Calculations on ordered AlP₀.₆As₀.₄ (R3m) with DFT-PBEsol yield a directionally averaged hole effective mass (harmonic mean) of 0.342 mₑ.
With PET-OMat-S (machine-learned potential), we obtain for NiCoAlNb (Pmmm) a V/N of 13.4 A^3/atom.
Calculations on ZrW3C4 (R-3m) (on the lattice of ZrNb3C4) with DFT-PBEsol yield a theoretical Eg of 0.00 eV.
With DFT-PBEsol, we obtain for ordered Hg₀.₂₅Zn₀.₇₅S₀.₇₅Se₀.₂₅ (P3m1) a single-crystal elastic constant C13 of 45.38 GPa, a single-crystal elastic constant C33 of 133.4 GPa, a single-crystal elastic constant C44 of 22.16 GPa, a Hill-averaged Poisson ratio of 0.332, a longitudinal wave velocity of the polycrystalline aggregate of 4.319 km/s and a transverse wave speed cT in a polycrystalline solid of 2.168 km/s.
Calculations on zinc-blende SiGe (F-43m) with PET-OMAD-S (machine-learned potential) yield a G_Hill of 46.46 GPa, a polycrystalline Young's modulus (Hill) of 116.0 GPa and a ΔE (vs. Cm phase) of 1.42 meV per atom.
With PET-OMat-S (machine-learned potential), we obtain for Ga₂InAs₃ (Imm2) an incompressibility of 55 GPa.
Calculations on trigermanium tetranitride (Ge₃N₄) (I4̄3d) with DFT (LDA) (remark: doubtful: it includes the strain energy of another functional's geometry) yield a formation enthalpy of -0.34 eV/atom. Measurements on Ge3N4 (phase not stated) find a formation enthalpy of -15.1 kcal/mol (298 K).
With CHGNet 0.3.0 (machine-learned potential), we obtain for NbPb₂LuO₆ (P4/mmm) a minimum optical phonon frequency ω_min at the Γ point (imaginary modes negative) of -310.7 cm^-1.